Simulation summary

WNaCsBr₆ (P-31c)
functional: r²SCAN+U+rVV10
occupation n_5p per Cs atom: 6.0
cesium 5p band centre (filled states only, valence band top at zero): -7.20 eV
occupation n_5d per W atom: 4.3
occupation n_4p per Br atom: 5.5
bromine 4p band centre (filled states only, valence band top at zero): -1.84 eV

AgGeO₃ (Pmma)
functional: r²SCAN+rVV10
occupation n_4d per Ag atom: 9.4
silver 4d band centre (filled states only, valence band top at zero): -3.23 eV
occupation n_4s per Ge atom: 0.6
germanium 4s band centre (filled states only, valence band top at zero): -8.55 eV
occupation n_4p per Ge atom: 1.0
germanium 4p band centre (filled states only, valence band top at zero): -5.37 eV

YBiAs₂O₈ (I-4m2)
functional: DFT (r2SCAN)
occupation n_4d per Y atom: 1.1
yttrium 4d band centre (filled states only, valence band top at zero): -3.52 eV
occupation n_6s per Bi atom: 1.9
bismuth 6s band centre (filled states only, valence band top at zero): -7.57 eV
occupation n_6p per Bi atom: 1.1
bismuth 6p band centre (filled states only, valence band top at zero): -4.44 eV

ThLiCsTe₃ (Cmcm)
functional: r²SCAN+rVV10
occupation n_5p per Cs atom: 6.0
cesium 5p band centre (filled states only, valence band top at zero): -7.84 eV
occupation n_6d per Th atom: 2.4
occupation n_5f per Th atom: 0.6
thorium 5f band centre (filled states only, valence band top at zero): -0.62 eV
occupation n_5s per Te atom: 1.7

Rh₂TlLi₃O₆ (C2/m)
functional: DFT (r2SCAN)
occupation n_6s per Tl atom: 0.9
thallium 6s band centre (filled states only, valence band top at zero): -5.77 eV
occupation n_6p per Tl atom: 0.7
thallium 6p band centre (filled states only, valence band top at zero): -4.89 eV
occupation n_4d per Rh atom: 7.3
rhodium 4d band centre (filled states only, valence band top at zero): -2.17 eV

Cs2Cu2AuI6 (C2/m)
functional: r²SCAN+rVV10
occupation n_5p per Cs atom: 6.0
cesium 5p band centre (filled states only, valence band top at zero): -8.46 eV
occupation n_3d per Cu atom: 9.8
copper 3d band centre (filled states only, valence band top at zero): -1.66 eV
occupation n_5d per Au atom: 9.6
gold 5d band centre (filled states only, valence band top at zero): -4.21 eV

PbHfGeO5 (C2/c)
functional: DFT (r2SCAN)
occupation n_6s per Pb atom: 1.9
lead 6s band centre (filled states only, valence band top at zero): -5.30 eV
occupation n_6p per Pb atom: 0.8
lead 6p band centre (filled states only, valence band top at zero): -3.24 eV
occupation n_5d per Hf atom: 1.7
hafnium 5d band centre (filled states only, valence band top at zero): -3.66 eV

Sr2Pt6BAs (I4mm)
functional: DFT (r2SCAN)
occupation n_5d per Pt atom: 9.1
occupied Pt 5d band centre relative to E_F: -3.35 eV
occupation n_2p per B atom: 2.5
occupied B 2p band centre relative to E_F: -4.55 eV
occupation n_4s per As atom: 1.6
occupied As 4s band centre relative to E_F: -12.87 eV

CaMgAuAl (Amm2)
functional: DFT (r2SCAN)
occupation n_5d per Au atom: 9.7
occupied Au 5d band centre relative to E_F: -5.42 eV
occupation n_3p per Al atom: 3.0
occupied Al 3p band centre relative to E_F: -2.49 eV

Fe₅MnTi₆ (Cmmm)
functional: DFT (r2SCAN)
occupation n_3d per Ti atom: 2.9
occupied Ti 3d band centre relative to E_F: -2.05 eV
occupation n_3d per Mn atom: 6.1
occupied Mn 3d band centre relative to E_F: -1.28 eV
occupation n_3d per Fe atom: 7.0
occupied Fe 3d band centre relative to E_F: -1.72 eV

Ba2Au5Ga (I4mm)
functional: DFT (r2SCAN)
occupation n_5p per Ba atom: 6.0
occupied Ba 5p band centre relative to E_F: -14.12 eV
occupation n_5d per Au atom: 9.8
occupied Au 5d band centre relative to E_F: -4.58 eV
occupation n_4s per Ga atom: 1.4
occupied Ga 4s band centre relative to E_F: -6.87 eV

In₂Cu₃Ni₃ (Pmmm)
functional: DFT (r2SCAN)
occupation n_5p per In atom: 2.5
occupied In 5p band centre relative to E_F: -4.16 eV